Substitutional P on the O site in a sheet of SnO₂ (tin dioxide) (doped with 7.14% phosphorus) was studied in DFT-PBEsol (remark: doubtful), where its IP equals 7.02 eV. Within DFT-PBE, neutral antisite Ti on the Hf sublattice in a sheet of ordered Hf₀.₇₅Ti₀.₂₅Se₂ (simulation box of 36 atoms) is found to have an IP of 5.43 eV. Within DFT-PBE, the (100) surface of GeSe2 in Fdd2 (9.8 Å film) is found to have an IP of 5.45 eV. In₃NAs₂(100) surface in Imm2, no. 44 (film thickness 8.0 Å) was studied in WC, where its IP equals 5.09 eV. Within DFT-PBEsol, ordered CdS₀.₈Te₀.₂(11-20) surface in R3m, no. 160 (film thickness 8.4 Å) is found to have an IP of 5.66 eV. The (001) surface of rock-salt PbSe in Fm-3m (9.2 Å film) was studied in PBE+SOC, where its IP equals 4.32 eV. As measured, GaN (P63mc) has an ionisation energy of 7.5 eV (p-type; sum of electron affinity and band gap). A (10-10)-oriented surface of GaN (gallium nitride) (film thickness 8.3 Å) was studied in DFT-PBEsol, where its IP equals 5.73 eV. Within PBE+D4, ordered Cs₀.₅Rb₀.₅O(100) surface in Imm2, no. 44 (film thickness 10.5 Å) is found to have an IP of 1.95 eV. Within DFT (LDA), a 2D sheet of MgSnBr₆ is found to have an IP of 7.51 eV. Sr₂FeH₆(111) surface in Fm-3m, no. 225 (film thickness 12.9 Å) was studied in DFT-PBEsol (remark: doubtful), where its IP equals 2.39 eV. Within PW91, a 2D sheet of BiSbSe₃ is found to have an IP of 5.49 eV. ordered Mg₀.₅Cd₀.₅Te(11-20) surface in R3m, no. 160 (film thickness 9.3 Å) was studied in HSE06@PBE, where its IP equals 6.03 eV.